TiSi<sub>2</sub>O<sub>6</sub> [C222], 67% unlike-species pairs, P2 ordering
functional: rigid-ion Morse (force field)
total energy minus that of the C222 configuration in which 67% of pairs are unlike: 5.234 meV atom⁻¹